First-principles data

As2Ga3P in Pmm2, +1% isotropic strain within the (100) plane by HSE06@PBE => calculated min. direct gap 1.539 eV
YbMg2SbBi in P3m1, -2.25% uniaxial strain along [0001] by HSE (remark: 4f levels left out) => calculated min. direct gap 1.343 eV
Co4Ga15HgLa5 in I4mm by GGA-PBE => atomic volume 19.8 Å³/atom
C4Si2Ta3Ti3 in P3m1, -0.8% isotropic strain within the (0001) plane by GGA-PBE => atomic volume 12.5 Å³/atom